Calculations on B1 HfN (compare: structure) with PBEsol against the same structure relaxed again yield a relative energy ΔE_PBEsol referenced to the lower-energy structure reported for the trial of 19 meV atom⁻¹.